DFT-r2SCAN predicts that CeYN2 (R-3m) has a theoretical electronic band gap of 0.00 eV.
DFT-r2SCAN gives Ca2Cd15Al2Si6O32 (P-1) a formation enthalpy of -2.15 eV atom⁻¹.
DFT-r2SCAN predicts that Sr2Nd2O5 (Cmcm) has a V/N of 16.8 Å^3/atom.
DFT-r2SCAN predicts that hydrogen in an interstitial position (H_i) in ScZr3N3 (Pm-3m) has an interstitial hydrogen binding energy of 0.70 eV and a relaxation volume of one H interstitial of 0.7 Å³.
DFT-r2SCAN predicts that the LiTbSe2(10-17) surface (R-3m) has a surface energy σ of 0.43 J/m2.
DFT-PBEsol predicts that the Ti2Al3(201) surface (C2/m) has a WF of 4.39 eV.
DFT-r2SCAN gives Ba7Ge2S6 (Imm2) a K0 of 38 GPa.
r2SCAN+rVV10 predicts that Na2BaPb2TeSe3 (R3m) has a shallow-donor binding energy in the hydrogenic effective-mass approximation of 11.0 meV, a donor Bohr radius of 22.2 angstrom and a total (electronic + ionic) dielectric constant ε0 for screening of a point charge of 29.7.
DFT-r2SCAN predicts that LiCoSi2O6 (C2/c) has a density of 3.75 g/cm^3, an energy relative to competing phases of 57 meV atom⁻¹ and a cohesive energy of 5.73 eV atom⁻¹.
DFT-r2SCAN gives Sr4As2O (P4/nmm) a formation enthalpy of -1.78 eV atom⁻¹.
DFT-HSE06 gives Dy2Ge3O9 (P-1) (remark: 4f levels left out) a theoretical electronic band gap of 5.15 eV.
DFT-r2SCAN predicts that the ScNiP(100) surface (Pnma) (non-spin-polarized) has a surface energy σ of 2.00 J/m2.